Computed values

trigonal Zn6CuZr2 in P-3m1; r²SCAN; Vzz(Zr): 5.05 ×10²¹ V/m²; quadrupole asymmetry parameter for zirconium: 0.00; modulus of the zirconium nuclear quadrupole coupling e²Qq/h: 21.5 MHz; maximum zirconium nuclear quadrupole resonance (NQR) frequency: 6.45 MHz; Vzz(Cu): 1.38 ×10²¹ V/m²; quadrupole asymmetry parameter for copper: 0.00
monoclinic Hg3Tl2Se4 in C2/c; r2SCAN+rVV10; ΔE(VB1–VB2): 0.00 eV
tetragonal NiCrV4 in P4/mmm; r²SCAN; g(EF): 0.91 per eV per atom
monoclinic InAu2Mg8 in C2/m; r²SCAN; cell volume per atom: 21.9 Å3/atom
YPt4CuAl2 in R-3m; r²SCAN; Vzz(Y): -2.31 ×10²¹ V/m²; quadrupole asymmetry parameter for yttrium: 0.00; Vzz(Cu): -0.60 ×10²¹ V/m²; quadrupole asymmetry parameter for copper: 0.00; modulus of the copper nuclear quadrupole coupling e²Qq/h: 3.20 MHz; maximum copper nuclear quadrupole resonance (NQR) frequency: 1.60 MHz
monoclinic Ag2Pd4La3 in C2/m; r²SCAN; bare intraband plasma frequency ħω_p: 2.93 eV; lowest principal unscreened plasma frequency: 2.45 eV; energy of the lowest plasmon mode: 9.51 eV; −ε1/ε2 at 633 nm: 0.16; solar-weighted absorptance of an optically thick sample: 45 %; light transmittance τv of a 10 nm layer: 36 %
trigonal BiZrHfSb in P-3m1; r2SCAN+rVV10; Bi 6p orbital occupancy per atom: 3.6; EF-referenced center of mass of the occupied Bi 6p partial DOS: -3.15 eV; Sb 5s orbital occupancy per atom: 1.5; EF-referenced center of mass of the occupied Sb 5s partial DOS: -10.54 eV; Sb 5p orbital occupancy per atom: 3.7; EF-referenced center of mass of the occupied Sb 5p partial DOS: -3.86 eV
orthorhombic AgCaSb in Pnma; r²SCAN; K/μ: 2.00; speed of longitudinal sound waves: 3.96 km/s; shear wave velocity: 2.17 km/s; average sound velocity: 2.42 km/s; characteristic Debye temperature Θ: 246 K; glass limit of κ_lat: 0.54 W/(m·K)